First-principles data

* SiBr2Cl(a) → SiBrCl(a) + Br(a) on the Si-terminated (112) face of the tetragonal polymorph of MoSi2: harmonic transition-state theory on rev-vdW-DF2 (remark: this method missed its lab check on barriers) log10 of the forward rate constant in s⁻¹ at 200 °C 11.4, log10 of the forward rate constant in s⁻¹ at 300 °C 11.6, log10 of the forward rate constant in s⁻¹ at 400 °C 11.7, log10 of the backward rate constant in site⁻¹ s⁻¹ at 300 °C and unit coverages 8.0
* the reaction SiCl3CH3* → SiCl2CH3* + Cl* on Si-terminated CoSi2(111): harmonic transition-state theory on RPBE//rev-vdW-DF2 (remark: the reactant is unbound in this method, so this means little) log10 of the forward rate constant in s⁻¹ at 200 °C -2.7, log10 of the forward rate constant in s⁻¹ at 300 °C -0.2, log10 of the forward rate constant in s⁻¹ at 400 °C 1.7
* *CH3N(C)CH2 → *CH3N(C)CH + *H over Ni(111): harmonic transition-state theory on rev-vdW-DF2 (remark: this method missed its lab check on barriers) log10 of the forward rate constant in s⁻¹ at 200 °C 7.4, log10 of the forward rate constant in s⁻¹ at 300 °C 8.5, log10 of the forward rate constant in s⁻¹ at 400 °C 9.3, log10 of the backward rate constant in site⁻¹ s⁻¹ at 300 °C and unit coverages 7.8
* reaction Ru(PhEt)(chd)* + O* → Ru(cyclo[CH2CHCHCHCHCH])(PhEt)* + OH* on Ru(0001), PhEt: ethylbenzene, chd: 1,3-cyclohexadiene: harmonic transition-state theory on rev-vdW-DF2 (remark: this method missed its lab check on barriers) log10 of the forward reaction rate per site in s⁻¹ at unit coverages and 200 °C -7.0, log10 of the forward reaction rate per site in s⁻¹ at unit coverages and 300 °C -3.4, log10 of the forward reaction rate per site in s⁻¹ at unit coverages and 400 °C -1.0, log10 of the backward rate constant in site⁻¹ s⁻¹ at 300 °C and unit coverages -17.4